DFT results

Task: estimate the r2SCAN meta-GGA result for orthorhombic Al2As3CuGeMgS2 [C222, No. 21].
Answer: enthalpy of formation -0.59 eV per atom

Q: What does r2SCAN+rVV10 give for hexagonal Bi3La5 [P63/mcm, No. 193] (remark: the magnetic order is undecided)?
A: The maximum on-site magnetic moment is 0.30 μB, the net magnetization is 0.07 T, the Fermi-level spin polarization magnitude is 17 % and the lowest energy among non-FM spin configurations, referenced to FM is 1 meV per magnetic atom.

Q: What does r2SCAN meta-GGA give for the (100) surface of LiCu2AsS4 [I-4]?
A: The surface formation energy is 0.49 J m⁻².

Task: estimate the GGA-PBEsol result for the (110) surface of perovskite-type YRh3B [Pm-3m].
Answer: surface formation energy 2.38 J m⁻²

Task: estimate the derived from HSE06, and from the study of doping limits (r2SCAN, against HSE06's band edges) result for tetragonal Al2MgP4Sn [I-4, No. 82].
Answer: Fermi energy range ΔE_F between the two doping limits 0.63 eV

Task: estimate the r2SCAN meta-GGA result for the rhombohedral As4Ge3Nb6Ni16(01-12) surface [R-3m, No. 166] (ISPIN = 1).
Answer: workfunction 4.93 eV

Task: estimate the HSE06 hybrid DFT result for hexagonal InLiN [P-6m2, No. 187].
Answer: computed E_g^dir 1.43 eV

Q: What does r2SCAN+rVV10 give for tetragonal CuPSeSi2Zr2 [P4/nmm, No. 129]?
A: The volume per atom is 16.6 Å³/atom.